Computed values

| Crystal | Symmetry | Functional | Remark | Bulk-to-shear modulus ratio | Longitudinal elastic wave velocity (vl) [km s⁻¹] | Transverse sound velocity [km s⁻¹] | Debye-averaged speed of sound [km s⁻¹] | Debye temperature [K] | Amorphous limit of the lattice thermal conductivity [W m-1 K-1] |
|---|---|---|---|---|---|---|---|---|---|
| La3Ag2Zn | P4/mmm, #123 | r2SCAN | metallic, and in good metals electrons carry most of the heat | 2.52 | 3.38 | 1.72 | 1.93 | 191 | 0.42 |
| Ca3GeN3 | R-3 | r2SCAN | - | 1.46 | 6.74 | 4.04 | 4.47 | 526 | 1.3 |
| MoCr2Ge | Ama2, #40 | r2SCAN | metallic, and in good metals electrons carry most of the heat | 1.29 | 5.87 | 3.63 | 4.00 | 499 | 1.3 |
| Ag3(PF6)Br2 | C2/m | r2SCAN | - | 3.36 | 2.53 | 1.17 | 1.32 | 151 | 0.40 |
| YRu2Ge2B | P4/mmm, #123 | r2SCAN | metallic, and in good metals electrons carry most of the heat | 2.07 | 5.95 | 3.23 | 3.60 | 430 | 1.1 |
| Na2H4Te2O7 | P-1 | r2SCAN | - | 1.44 | 3.47 | 2.09 | 2.31 | 292 | 0.77 |
| MnPd3Pt4 | I4/mmm, #139 | r2SCAN | metallic, and in good metals electrons carry most of the heat | 3.00 | 4.38 | 2.10 | 2.37 | 286 | 0.79 |
| BaPdScSe3 | Pnma, #62 | r²SCAN+rVV10 | metallic, and in good metals electrons carry most of the heat | 1.97 | 3.86 | 2.12 | 2.37 | 242 | 0.53 |
| Ca2Pt3InSi4 | P-4m2, #115 | r2SCAN | metallic, and in good metals electrons carry most of the heat | 3.06 | 4.64 | 2.21 | 2.49 | 281 | 0.73 |
| NbW4Mo | C2/m, #12 | r2SCAN | metallic, and in good metals electrons carry most of the heat | 2.13 | 5.43 | 2.92 | 3.26 | 384 | 0.98 |
| ZrNi5Sb | P4/mmm, #123 | r2SCAN | metallic, and in good metals electrons carry most of the heat | 3.47 | 5.05 | 2.31 | 2.60 | 320 | 0.92 |
| Y4CuS2 | Cmcm, #63 | r2SCAN | metallic, and in good metals electrons carry most of the heat | 1.78 | 5.24 | 2.97 | 3.30 | 342 | 0.75 |